Calculated properties

Crystal & Space group & System & experimental value & Method & Remark & Result \\
\hline
InMn3N & Pm-3m, No. 221 & - & saturation moment per atom = 0.618 μB (perovskite, ferromagnetic, per Mn atom) & SCAN & - & magnetization M 1.94 μB per atom \\
AlBaBO3F2 & P-62c, No. 190 & - & - & DFT (PBEsol) & - & G_VRH 40.41 GPa; modulus of elasticity (Hill average) 103.1 GPa; elastic tensor component C11 156.9 GPa; elastic tensor component C12 78.70 GPa; elastic tensor component C13 40.03 GPa \\
HfTiN2F2 & P-4m2 & - & - & HSE06 hybrid DFT & - & calculated band gap 3.56 eV \\
ordered Sc0.5Al0.5N & P-4m2, No. 115 & - & - & DFT (PBEsol) & - & density 3.372 g/cm^3; average distance from each atom to its closest neighbor 1.967 angstrom; lattice parameter along the a axis 3.254 angstrom; length of lattice vector c 4.649 angstrom; ⟨dNN⟩ (Sc site, 4-fold coordination) 2.071 angstrom \\
PtTaGe & P4/nmm, No. 129 & - & - & DFT (PBE) & - & volume per atom 17.4 Å3/atom \\
Fe2AsI & - & 2D slab & - & HSE06 hybrid DFT & doubtful: this k-mesh is coarse for a metal & work function 5.26 eV \\
α-Zr & - & under biaxial strain of +3% in the (10-10) plane, other dimensions fixed & - & PET-OMat-S (machine-learned potential) & - & lowest optical-branch frequency at the BZ center (negative for an imaginary mode) 59.07 cm-1 \\
Pt2P & Fm-3m, No. 225 & - & - & DFT-LDA & - & calculated band gap 0.00 eV \\
SnCa3Cl8 & P3m1, No. 156 & - & - & HSE06@PBE & - & calculated minimum direct band gap 3.865 eV \\
ZrW3O8 & P1 & - & - & PET-MAD-S 1.6 (machine-learned potential) & without LO-TO splitting & highest optical phonon frequency at Γ 733 cm-1 \\
Co7Nb6 μ phase & - & +3% isotropic strain within the (0001) plane & - & DFT (PBEsol) & - & magnetization M 0.13 μB per atom \\
NiMn2Fe3 & P4/mmm, No. 123 & - & - & WC & - & volume per atom 10.9 Å3/atom \\
Cd2PCl & P3m1, No. 156 & - & - & DFT (PBEsol) & - & volume per atom 27.4 Å3/atom \\
Al4Bi2AsSb & P-42m & - & - & GW (G0W0@PBEsol) & - & calculated minimum direct band gap 0.851 eV \\
NiPdPtMn & Pmmm, No. 47 & - & - & DFT (PBEsol) & - & enthalpy of formation -0.20 eV/atom \\
Cs2N2O3S3 & Pm & - & - & HSE06@PBE & - & calculated minimum direct band gap 2.371 eV \\